Simulation summary

The (100) surface of Ba2InSbSe5 [Cmc21] (ending in Ba2InSbSe5 over Ba2InSbSe5, from the bulk band edges) was studied in r2SCAN+rVV10, where its CBM depth below vacuum equals 3.5 eV.

The (31-2) surface plane of MgBi2O4 [C2/m, No. 12] (Bi termination above O) was studied in r²SCAN, where its filled surface-state level above Ev equals 0.10 eV and its azimuthally averaged tensile surface stress equals 0.2 N/m.

Within r²SCAN, a neutral Se vacancy defect in chalcopyrite GaAgSe2 (Se-rich growth conditions) is found to have an unrelaxed E_form of 3.64 eV and a Δμ_tot of 0.0 μB.

The (001) surface of La2NiRh2 [Cmce] (ending in half a plane of La over Ni and, on the other side, ending in half a plane of La over 2 Rh) was studied in r²SCAN, where its average surface energy equals 1.27 J/m² and its mean tensile surface stress τ (in-plane average) equals 1.6 N/m.

Within HSE, a N vacancy defect paired with an O-on-N antisite in sinoite (Si2N2O) (remark: v_N can rearrange into a lower defect) is found to have a pair binding energy (O_N^+1 + Vac_N^+1 ⇌ (O_N-Vac_N)^+2, positive means attraction) of -0.46 eV, a pair binding energy (O_N^+1 + Vac_N^-1 ⇌ (O_N-Vac_N)^0, positive means attraction) of 2.21 eV, a pair binding energy (O_N^0 + Vac_N^-1 ⇌ (O_N-Vac_N)^-1, positive means attraction) of 1.62 eV and a pair binding energy (O_N^-1 + Vac_N^-1 ⇌ (O_N-Vac_N)^-2, positive means attraction) of 0.54 eV.

Within r2SCAN with HSE06 band edges, a Sb-for-Sn substitution in SnCdF6 [R-3, No. 148] is found to have an ε(+1/0) − Ev of 5.14 eV, an Ec − ε(+1/0) of 1.11 eV, an ε(0/-1) − Ev of 5.29 eV and an Ec − ε(0/-1) of 0.96 eV.

Within r²SCAN, a neutral Al vacancy defect in AlF3 [Pm-3m, No. 221] (Al-rich growth conditions) is found to have a ΔEf of 19.7 eV.

Within r2SCAN+rVV10, RuBr2F [Immm, No. 71] is found to have a computed monolayer band gap of 0.00 eV and a computed band gap of the insulating spin channel in the monolayer of 1.16 eV.

Ba4RhSe [C2/m] was studied in r2SCAN+rVV10, where its net spin moment equals 0.1 μB per atom.

Within r2SCAN+rVV10, the (10-12) surface plane of Mn2SrSb2 [P-3m1, No. 164] (Sb termination above Mn, from the bulk band edges) is found to have a CBM depth below vacuum of 3.7 eV.

Within HSE, the (11-20) surface plane of wurtzite MgSe (MgSe termination above MgSe, from the bulk band edges) is found to have a CBM depth below vacuum of 3.2 eV.

Within r2SCAN+U, a random alloy of Ni0.667Cu0.333Nb2O6 [Pbcn] (remark: The cell didn't keep the structure that is given, since the atoms of one kind of site moved 0.08 Å together, so its values are those of a distorted form) is found to have an enthalpy of mixing of 1.7 meV per atom, a symmetric Margules parameter W of 0.067 eV per shared site, a net spin magnetization of 0.19 μB per atom, a density of 5.62 g/cm^3 and a departure of the cell volume from Vegard's law (positive if larger) of -0.1 %.

Within r²SCAN, the (0001) surface plane of Sn3GaZr5 [P63/mcm, No. 193] (a half layer of Zr2Ga termination above Zr3Sn3) is found to have a WF of 3.5 eV.

The (112) surface of Zr6ON2 [Pnnm] (ending in Zr over Zr and N) was studied in r²SCAN, where its outward displacement of the outermost Zr atoms relative to the slab centre equals -0.23 Å.

H in an interstitial position in o'-P2O5 [Pnma, No. 62] was studied in HSE, where its ε(+1/-1) − Ev equals 4.46 eV and its Ec − ε(+1/-1) equals 2.98 eV.

The (210) surface plane of SnMnBiO6 [P42nm, No. 102] (O termination above O, O (out of BiMnSnO2) and BiMnSn, from the bulk band edges) was studied in r²SCAN, where its CBM depth below vacuum equals 6.1 eV.